Calculated properties

Crystal  Symmetry  Method  Energy of formation [eV/atom]
ordered Zr₀.₂₅Hf₀.₇₅Si  Pmm2, No. 25  PET-OMat-S (machine-learned potential)  -0.49
MgSn5O6  Cm  r²SCAN+D3(BJ)  -1.61